NiSnBi in R-3m, (11-20) facet, 6.4 Å film by DFT (LDA) -> WF 4.57 eV
Pd5Ni in P4/mmm, (110) facet, 7.7 Å film by DFT-HSE06 -> WF 4.88 eV